Simulation summary

amorphous SiO₂ bearing 4.1 OH groups per square nanometer, C atom (in C12H34N4Zr; bonded to 3 H and N; one of 4 alike) of reacted Zr(NEtMe)4 (turned into C12H34N4Zr (with H2 from the slab, on O)), surface concentration Γ = 0.69 nm⁻² by r²SCAN ΔSCF on r²SCAN+rVV10 geometries (remark: not checked against measurements; one small patch, and a learned potential made the glass; the surface is metastable, as it has a lower form; other products may be lower) => shift in carbon 1s binding energy from that of carbon bonded to 3 H and N in gaseous tetrakis(ethylmethylamino)zirconium 0.60 eV, initial-state part of the C 1s shift (relative to C bonded to 3 H and N in gaseous Zr(NEtMe)4) 1.21 eV, final-state (screening) part of the C 1s shift (relative to C bonded to 3 H and N in gaseous Zr(NEtMe)4) -0.61 eV